Calculated properties

## surface-fluorinated β-Ga2O3(010), 11.6 F nm⁻², ligand transfer F* + BCl3 → Cl* + BFCl2, which hands Cl to a top Ga atom (originally bonded to 3 F and 2 O; already with 1 Cl in place of as many F), 1.37 nm² cell
rev-vdW-DF2//r²SCAN+rVV10 results
remark: not checked against measurements; the ligand ends on another atom; the surface is metastable, as it has a lower form
reaction energy from the separated reactants to the separated products: -0.88 eV

## gas-phase dissociation Se(SiMe3)⁻ → Se + SiMe3⁻
ωB97M-V//ωB97X-D3(BJ) results
remark: not checked against measurements
D(0 K): 4.97 eV